[r2SCAN+rVV10] tetragonal Ca4Sb2N (I4/mmm): B0 = 52 GPa